Calculated properties

At the RPBE//rev-vdW-DF2 level, the reaction Ru(tmm)(CO)3* + O* → Ru(CO)3* + CH2C(CH2)CH2O* on Ru(0001) (tmm: trimethylenemethane) (remark: DFT didn't follow the whole path) shows an activation barrier from reactants adsorbed at infinite separation of 2.05 eV.
According to RPBE//rev-vdW-DF2, the reaction acac* + H2O* → Hacac* + OH* on Mo(111) (Hacac: acetylacetone (enol), acac: acetylacetonate) has an activation barrier from reactants adsorbed at infinite separation of 0.14 eV.